{"compound": "subsurface interstitial O under the Rh(110) surface", "system": "1.6 O atoms/nm², most stable site 2.15 to 4.3 Å deep", "method": "r2SCAN+rVV10 on rescaled rev-vdW-DF2 geometries", "remark": "the same calculation in rev-vdW-DF2 missed its lab check on pure metals", "absorption energy (O taken from gaseous H2O minus H2, negative if exothermic) [eV]": 3.46, "energy relative to O on the surface [eV]": 3.32}
{"compound": "interstitial hydrogen beneath the stepped Ir(211) surface", "system": "1.4 H atoms/nm², most stable site up to 2.15 Å deep", "method": "BEEF-vdW on rescaled rev-vdW-DF2 geometries", "remark": "the same calculation in rev-vdW-DF2 missed its lab check on pure metals", "absorption energy (H taken from gaseous ½ H2, negative if exothermic) [eV]": 0.93, "energy relative to H on the surface [eV]": 1.50}
{"compound": "subsurface interstitial F under the Al(111) surface", "system": "2.0 F atoms/nm², most stable site 2.15 to 4.3 Å deep", "method": "BEEF-vdW on rescaled rev-vdW-DF2 geometries", "remark": "the same calculation in rev-vdW-DF2 missed its lab check on pure metals", "absorption energy (F taken from gaseous HF minus ½ H2, negative if exothermic) [eV]": 0.41}
{"compound": "interstitial C in the subsurface of Si-terminated NiSi2(111)", "system": "2.0 C atoms/nm², most stable site 2.58 to 5.16 Å deep", "method": "RPBE on rescaled rev-vdW-DF2 geometries", "remark": "the same calculation in rev-vdW-DF2 missed its lab check on pure metals; a whole plane shifted sideways, so it may depend on the slab's size", "absorption energy (C taken from gaseous CH4 minus 2 H2, negative if exothermic) [eV]": 4.60, "energy relative to C on the surface [eV]": 0.96}
{"compound": "C at a subsurface interstitial site of Ta(110)", "system": "1.6 C atoms/nm², most stable site 2.15 to 4.3 Å deep", "method": "BEEF-vdW on rescaled rev-vdW-DF2 geometries", "remark": "the same calculation in rev-vdW-DF2 missed its lab check on pure metals", "absorption energy (C taken from gaseous CH4 minus 2 H2, negative if exothermic) [eV]": 0.18, "energy relative to C on the surface [eV]": 0.06}
{"compound": "nitrogen interstitial in the subsurface region of tetragonal MoSi2(112) (Si-terminated)", "system": "1.2 N atoms/nm², most stable site up to 2.15 Å deep", "method": "RPBE on rescaled rev-vdW-DF2 geometries", "remark": "the same calculation in rev-vdW-DF2 missed its lab check on pure metals", "absorption energy (N taken from gaseous NH3 minus 3/2 H2, negative if exothermic) [eV]": 2.26, "energy relative to N on the surface [eV]": 1.98}
{"compound": "interstitial hydrogen just below the Co/Si-terminated (110) surface of CoSi2", "system": "1.2 H atoms/nm², most stable site up to 2.15 Å deep", "method": "rev-vdW-DF2", "remark": "this method missed its lab check on pure metals", "absorption energy (H taken from gaseous ½ H2, negative if exothermic) [eV]": 0.76, "energy relative to H on the surface [eV]": 1.00}
{"compound": "interstitial hydrogen beneath the stepped Ru(10-15) surface", "system": "1.0 H atoms/nm², most stable site 2.15 to 4.3 Å deep", "method": "RPBE on rescaled rev-vdW-DF2 geometries", "remark": "the same calculation in rev-vdW-DF2 missed its lab check on pure metals", "absorption energy (H taken from gaseous ½ H2, negative if exothermic) [eV]": 0.45, "energy relative to H on the surface [eV]": 0.98}
{"compound": "N at a subsurface interstitial site of Mo(110)", "system": "1.8 N atoms/nm², most stable site up to 2.15 Å deep", "method": "r2SCAN+rVV10 on rescaled rev-vdW-DF2 geometries", "remark": "the same calculation in rev-vdW-DF2 missed its lab check on pure metals", "absorption energy (N taken from gaseous NH3 minus 3/2 H2, negative if exothermic) [eV]": 0.79, "energy relative to N on the surface [eV]": 1.77}
{"compound": "subsurface interstitial F under the Al-terminated γ-TiAl(110) surface", "system": "indices of the four-atom cell, 1.5 F atoms/nm², most stable site 2.15 to 5 Å deep", "method": "BEEF-vdW on rescaled rev-vdW-DF2 geometries", "remark": "the same calculation in rev-vdW-DF2 missed its lab check on pure metals", "absorption energy (F taken from gaseous HF minus ½ H2, negative if exothermic) [eV]": 1.08, "energy relative to F on the surface [eV]": 2.63}
{"compound": "interstitial phosphorus just below the Ni/Si-terminated (111) surface of NiSi", "system": "axes b < a < c, 1.3 P atoms/nm², most stable site 2.15 to 4.3 Å deep", "method": "BEEF-vdW on rescaled rev-vdW-DF2 geometries", "remark": "the same calculation in rev-vdW-DF2 missed its lab check on pure metals; metastable, as a structure with a displaced host atom lies over 1 eV lower", "absorption energy (P taken from gaseous PH3 minus 3/2 H2, negative if exothermic) [eV]": 3.07, "energy relative to P on the surface [eV]": 4.28}
{"compound": "interstitial fluorine just below the Al/Ni-terminated (110) surface of NiAl", "system": "1.4 F atoms/nm², most stable site 2.15 to 4.3 Å deep", "method": "BEEF-vdW on rescaled rev-vdW-DF2 geometries", "remark": "the same calculation in rev-vdW-DF2 missed its lab check on pure metals", "absorption energy (F taken from gaseous HF minus ½ H2, negative if exothermic) [eV]": 2.55}
{"compound": "subsurface interstitial O under the Si-terminated IrSi(011) surface", "system": "axes b < a < c, 1.3 O atoms/nm², most stable site up to 2.15 Å deep", "method": "r2SCAN+rVV10 on rescaled rev-vdW-DF2 geometries", "remark": "the same calculation in rev-vdW-DF2 missed its lab check on pure metals", "absorption energy (O taken from gaseous H2O minus H2, negative if exothermic) [eV]": 1.94, "energy relative to O on the surface [eV]": 1.92}
{"compound": "interstitial carbon just below the Al/Sc-terminated (111) surface of Al3Sc", "system": "1.1 C atoms/nm², most stable site up to 2.15 Å deep", "method": "RPBE on rescaled rev-vdW-DF2 geometries", "remark": "the same calculation in rev-vdW-DF2 missed its lab check on pure metals", "absorption energy (C taken from gaseous CH4 minus 2 H2, negative if exothermic) [eV]": 1.84, "energy relative to C on the surface [eV]": -0.40}
{"compound": "oxygen interstitial in the subsurface region of tetragonal WSi2(112) (Si-terminated)", "system": "1.2 O atoms/nm², most stable site 2.15 to 4.3 Å deep", "method": "rev-vdW-DF2", "remark": "this method missed its lab check on pure metals", "absorption energy (O taken from gaseous H2O minus H2, negative if exothermic) [eV]": 2.51, "energy relative to O on the surface [eV]": 3.53}
{"compound": "subsurface interstitial H under the Al/Ir-terminated IrAl(110) surface", "system": "2.0 H atoms/nm², most stable site 2.15 to 4.3 Å deep", "method": "r2SCAN+rVV10 on rescaled rev-vdW-DF2 geometries", "remark": "the same calculation in rev-vdW-DF2 missed its lab check on pure metals", "absorption energy (H taken from gaseous ½ H2, negative if exothermic) [eV]": 1.37, "energy relative to H on the surface [eV]": 2.08}